Compound & Case & Functional & Remark & Result \\
\hline
aqueous cleavage of the Sn-O bond of Sn(CH3)(OH)2-OSn(OH)2CH3 (a cluster model of a tin-oxo resist) by water (helped by NH3) & 3 further explicit waters, etchant at 1 mol/L, hydrolysis & LC-ωPBE-D3(BJ)/SMD//B3LYP-D4 & this method missed its lab check; the change with temperature is unreliable; rough, as its top isn't a saddle; the metal has fewer neighbors than in many solids, so may react far more easily than its film; the metal may hold too few waters; ωB97M-V's barriers on metals are below measured ones; forms with a further bridge, which can be much lower, were left out & log10 of the Eyring rate per bond in s⁻¹ (80 °C, 1 mol/L of etchant) 9.6 \\
hydrolysis of the B–F bond in [BF$_3$–F]⁻ by H2O in aqueous solution & 3 further explicit waters, in pure water, direct path with no adduct & ωB97M-V/C-PCM//B3LYP-D4 & this method missed its lab check; the change with temperature is unreliable & log10 of the Eyring rate per bond in s⁻¹ (80 °C, in pure water) -9.5; log10 of the Eyring rate per bond in s⁻¹ (160 °C, in pure water) -6.1 \\
aqueous-phase Ge-O bond scission by HF in the SiGe oxide model cluster Ge(OH)$_3$-OSiH$_3$ & 3 further explicit waters, etchant at 1 mol/L, associative path & LC-ωPBE-D3(BJ)/SMD//B3LYP-D4 & this method missed its lab check; the change with temperature is unreliable & log10 of the Eyring rate per bond in s⁻¹ (80 °C, 1 mol/L of etchant) 5.5 \\
Zr-N bond breaking by aqueous HF etchant on surface-oxidized Zr nitride (surface cluster model Zr(OH)$_3$-NH$_2$) & 3 further explicit waters, etchant at 1 mol/L, a path on which the metal first binds the new group & ωB97M-V/C-PCM//B3LYP-D4 & this method missed its lab check; the change with temperature is unreliable; the metal has fewer neighbors than in many solids, so may react far more easily than its film; the metal may hold too few waters; ωB97M-V's barriers on metals are below measured ones & log10 of the Eyring rate per bond in s⁻¹ (80 °C, 1 mol/L of etchant) 3.8 \\
aqueous F⁻ attack on cluster-modeled low-k organosilicate (Si(OSiH$_3$)$_3$-CH$_3$) with Si-C bond rupture & 3 further explicit waters, etchant at 1 mol/L, associative path & LC-ωPBE-D3(BJ)/SMD//B3LYP-D4 & this method missed its lab check; the change with temperature is unreliable; B3LYP-D4 and ωB97M-V disagree, so the saddle may be misplaced & log10 of the Eyring rate per bond in s⁻¹ (80 °C, 1 mol/L of etchant) -18.7 \\
aqueous cleavage of the Si-O bond of SiF3-OSi(OH)3 (a cluster model of SiO2) by water (helped by NH4⁺) & 3 further explicit waters, etchant at 1 mol/L, associative path & r2SCAN-D4/SMD//B3LYP-D4 & this method missed its lab check; the change with temperature is unreliable & log10 of the Eyring rate per bond in s⁻¹ (80 °C, 1 mol/L of etchant) 5.9 \\
aqueous cleavage of the Al-F bond of [AlF(H2O)4-F]⁺ by F⁻ & 3 further explicit waters, etchant at 1 mol/L, a path on which the metal first binds the new group & LC-ωPBE-D3(BJ)/SMD//B3LYP-D4 & this method missed its lab check; the change with temperature is unreliable; ωB97M-V's barriers on metals are below measured ones & log10 of the Eyring rate per bond in s⁻¹ (80 °C, 1 mol/L of etchant) 3.7 \\
the aqueous cleavage of the Si-O bond of Si(OSiH3)F2-OSiH3 (a cluster model of SiO2) by HF2⁻ & 3 further explicit waters, etchant at 1 mol/L, associative path & r2SCAN-D4/SMD//B3LYP-D4 & this method missed its lab check; the change with temperature is unreliable & log10 of the Eyring rate per bond in s⁻¹ (80 °C, 1 mol/L of etchant) 7.9 \\
F⁻-induced Si–N bond scission in the SiCN model cluster Si(OH)$_3$-NHSi(CH$_3$)$_3$ in water & 3 further explicit waters, etchant at 1 mol/L, associative path & LC-ωPBE-D3(BJ)/SMD//B3LYP-D4 & this method missed its lab check; the change with temperature is unreliable; ωB97M-V's Si-N barriers are far below those from measured etch rates & log10 of the Eyring rate per bond in s⁻¹ (80 °C, 1 mol/L of etchant) 0.0 \\
B-O bond cleavage in B(OH)F-OSi(OH)$_3$ (a borosilicate glass cluster model) by HF with H$_3$O⁺ in aqueous solution & 3 further explicit waters, etchant at 1 mol/L, its parts already together, associative path & PBE0-D3(BJ)/SMD//B3LYP-D4 & this method missed its lab check; the change with temperature is unreliable; rough, as its top isn't a saddle & log10 of the Eyring rate per bond in s⁻¹ (80 °C, 1 mol/L of preassociated etchant) 6.2 \\
aqueous cleavage of the B-O bond of [B(OH)F2-OSiH3]⁻ (a cluster model of borosilicate glass) by water (helped by H3PO4) & 3 further explicit waters, etchant at 1 mol/L, dissociative path & ωB97M-V/C-PCM//B3LYP-D4 & this method missed its lab check; the change with temperature is unreliable & log10 of the Eyring rate per bond in s⁻¹ (80 °C, 1 mol/L of etchant) 0.6; log10 of the Eyring rate per bond in s⁻¹ (160 °C, 1 mol/L of etchant) 1.1 \\
aqueous oxidation of the Si-As bond of Si(OH)3-AsH2 (a cluster model of arsenic-doped silicon) by H2O2 & 3 further explicit waters, etchant at 1 mol/L, multistep oxidation & r2SCAN-D4/SMD//B3LYP-D4 & this method missed its lab check; the change with temperature is unreliable & log10 of the Eyring rate per bond in s⁻¹ (80 °C, 1 mol/L of etchant) 2.7 \\
Ge(OH)$_3$-OSi(OH)$_3$ + HF$_2$⁻ reaction (aqueous, Ge-O cleavage, SiGe oxide cluster model) & 3 further explicit waters, etchant at 1 mol/L, associative path & PBE0-D3(BJ)/SMD//B3LYP-D4 & this method missed its lab check; the change with temperature is unreliable & log10 of the Eyring rate per bond in s⁻¹ (80 °C, 1 mol/L of etchant) 8.0 \\
aqueous cleavage of the Si-N bond of SiCl(OH)2-NHSiH3 (a cluster model of nitride with leftover Cl) by H3PO4 & 3 further explicit waters, etchant at 1 mol/L, associative path & r2SCAN-D4/SMD//B3LYP-D4 & this method missed its lab check; the change with temperature is unreliable; ωB97M-V's Si-N barriers are far below those from measured etch rates & log10 of the Eyring rate per bond in s⁻¹ (80 °C, 1 mol/L of etchant) 5.4; log10 of the Eyring rate per bond in s⁻¹ (160 °C, 1 mol/L of etchant) 4.7 \\
aqueous cleavage of the Ga-O bond of Ga(OH)2(H2O)-OZn(OH)(H2O)2 (a cluster model of an oxide of In, Ga, Zn or Sn, such as IGZO or ITO) by F⁻ & 3 further explicit waters, etchant at 1 mol/L, a path on which the metal first binds the new group & LC-ωPBE-D3(BJ)/SMD//B3LYP-D4 & this method missed its lab check; the change with temperature is unreliable; the metal has fewer neighbors than in many solids, so may react far more easily than its film; the metal may hold too few waters; ωB97M-V's barriers on metals are below measured ones; forms with a further bridge, which can be much lower, were left out & log10 of the Eyring rate per bond in s⁻¹ (80 °C, 1 mol/L of etchant) 5.9 \\
wet-chemical Si-Si bond oxidation by aqueous peracetic acid in a Si(SiH$_3$)(OH)F-SiH$_3$ cluster representing silicon & 3 further explicit waters, etchant at 1 mol/L, multistep oxidation & LC-ωPBE-D3(BJ)/SMD//B3LYP-D4 & this method missed its lab check; the change with temperature is unreliable & log10 of the Eyring rate per bond in s⁻¹ (80 °C, 1 mol/L of etchant) -0.2 \\
the aqueous cleavage of the Si-N bond of Si(NH2)2-NH in the ring Si(NH2)2NH(SiH2NH)2 (a cluster model of silicon nitride) by OH⁻ & 3 further explicit waters, etchant at 1 mol/L, associative path & r2SCAN-D4/SMD//B3LYP-D4 & this method missed its lab check; the change with temperature is unreliable; ωB97M-V's Si-N barriers are far below those from measured etch rates & log10 of the Eyring rate per bond in s⁻¹ (80 °C, 1 mol/L of etchant) 2.6 \\
the aqueous oxidation of the Ge-Ge bond of Ge(GeH3)(OH)2-GeH3 (a cluster model of germanium) by peracetic acid & 3 further explicit waters, etchant at 1 mol/L, multistep oxidation & ωB97M-V/C-PCM//B3LYP-D4 & this method missed its lab check; the change with temperature is unreliable; ωB97M-V's barriers for Ge and SiGe are far above those from measured etch rates & log10 of the Eyring rate per bond in s⁻¹ (80 °C, 1 mol/L of etchant) -6.9 \\
Si–C scission (cluster: SiF$_3$-CH$_3$, model for: low-k OSG, etchant: HF, solvent: water) & 6 further explicit waters, etchant at 1 mol/L, associative path & r2SCAN-D4/SMD//B3LYP-D4 & this method missed its lab check; the change with temperature is unreliable & log10 of the Eyring rate per bond in s⁻¹ (80 °C, 1 mol/L of etchant) -7.8 \\
the aqueous cleavage of the Ge-Ge bond of Ge(GeH3)2(OH)-GeH3 (a cluster model of germanium) by HF2⁻ & 3 further explicit waters, etchant at 1 mol/L, direct path with no adduct & ωB97M-V/C-PCM//B3LYP-D4 & this method missed its lab check; the change with temperature is unreliable; ωB97M-V's barriers for Ge and SiGe are far above those from measured etch rates & log10 of the Eyring rate per bond in s⁻¹ (80 °C, 1 mol/L of etchant) -8.5 \\
Si–N bond cleavage by aqueous OH⁻ in the silicon nitride cluster model SiF3-NHSi(OH)3 & microsolvated by 3 extra waters, 1 mol/L etchant, associative route & ωB97M-V/C-PCM//B3LYP-D4 & this method missed its lab check; the change with temperature is unreliable; ωB97M-V's Si-N barriers are far below those from measured etch rates & log10 of the Eyring rate per bond in s⁻¹ (80 °C, 1 mol/L of etchant) 2.9 \\
Si–N bond cleavage by H$_3$PO$_4$ at Si(OH)$_2$-NH in the Si(OH)$_2$NH(SiH$_2$NH)$_3$ ring (silicon nitride cluster model) in aqueous solution & 3 further explicit waters, etchant at 1 mol/L, associative path & PBE0-D3(BJ)/SMD//B3LYP-D4 & this method missed its lab check; the change with temperature is unreliable; ωB97M-V's Si-N barriers are far below those from measured etch rates & log10 of the Eyring rate per bond in s⁻¹ (80 °C, 1 mol/L of etchant) 5.5; log10 of the Eyring rate per bond in s⁻¹ (160 °C, 1 mol/L of etchant) 4.8 \\
oxidation of the Ge–Ge bond in the germanium cluster model GeH(GeH$_3$)$_2$–GeH$_3$ by peracetic acid in aqueous solution & 3 further explicit waters, etchant at 1 mol/L, one-step oxidation & PBE0-D3(BJ)/SMD//B3LYP-D4 & this method missed its lab check; the change with temperature is unreliable; B3LYP-D4 and ωB97M-V disagree, so the saddle may be misplaced; ωB97M-V's barriers for Ge and SiGe are far above those from measured etch rates & log10 of the Eyring rate per bond in s⁻¹ (80 °C, 1 mol/L of etchant) -7.4 \\
aqueous oxidation of the Si-Si bond of SiH(GeH3)2-SiH3 (a cluster model of SiGe) by peracetic acid & 3 further explicit waters, etchant at 1 mol/L, one-step oxidation & LC-ωPBE-D3(BJ)/SMD//B3LYP-D4 & this method missed its lab check; the change with temperature is unreliable & log10 of the Eyring rate per bond in s⁻¹ (80 °C, 1 mol/L of etchant) -8.2 \\